Calculated properties

Cs1 F2 [I4/mmm]
functional: r²SCAN shifted to the HSE06 gap
n(0): 1.55
optical dielectric constant: 2.40
n at 589 nm: 1.58
Δn (long-wavelength limit): 0.352
birefringence at 589 nm: 0.412
E_onset (direct absorption, α = 1/μm): 4.46 eV

NaHg2IO6 [R-3]
functional: r²SCAN+SOC
spin splitting of the valence band: 0.00 meV
VB spin-splitting coefficient α: 0.00 eV Å
conduction-electron spin splitting: 0.00 meV
spin-splitting coefficient α_CB: 0.00 eV Å

C18H14N2O4Zn [C2/c]
functional: r²SCAN+rVV10
C11: 20.3 GPa
C12: 11.6 GPa
C13: 9.2 GPa
C22: 15.9 GPa
C23: 6.1 GPa
C33: 10.5 GPa

Fr2 H6 Li1 Mn1 [P-3m1]
functional: HSE06 hybrid DFT
calculated band gap E_g: 2.8 eV

Fe3 Si4 V1 [R3]
functional: r2SCAN meta-GGA
V 3d PDOS at E_F (states/eV/V atom): 1.08
Fe 3d PDOS at E_F (states/eV/Fe atom): 0.63
Si 3p PDOS at E_F (states/eV/Si atom): 0.091

Ag3TeS3Cl [R3m]
functional: HSE06 hybrid DFT
calculated band gap E_g: 2.2 eV

Cd1 In1 Mg6 [P-6m2]
functional: r2SCAN meta-GGA
principal component of the electric field gradient at the cadmium site: -0.82 ×10²¹ V/m²
Cd-site field-gradient asymmetry parameter: 0.00
principal component of the electric field gradient at the indium site: -0.25 ×10²¹ V/m²
In-site field-gradient asymmetry parameter: 0.00
abs(C_Q) for In: 4.65 MHz
In NQR frequency ν_NQR (highest line): 0.775 MHz

Br8 Ce3 Cs2 [P-1]
functional: r²SCAN+U
electron effective mass m*: 4.00 m0

K3ClF2 [Immm]
functional: HSE06 hybrid DFT
calculated smallest direct band-gap energy E_g,dir: 6.69 eV
calculated band-gap energy (incl. SOC): 6.68 eV

La2 Ni8 Sb1 [Amm2]
functional: r2SCAN meta-GGA
Fermi-level density of states g(E_F) in the presence of SOC: 0.71 per eV per atom

Al4 Pd2 Y1 [Pnma]
functional: r2SCAN meta-GGA
interband contribution to ε_2 at 0.5 eV: 59
interband contribution to ε_2 at 0.75 eV: 43
interband contribution to ε_2 at 1 eV: 37
interband contribution to ε_2 at 1.25 eV: 28
interband contribution to ε_2 at 1.5 eV: 21
interband contribution to ε_2 at 2 eV: 14

KLiWO4·H2O [Pbca]
functional: r2SCAN meta-GGA
calculated band gap E_g: 5.7 eV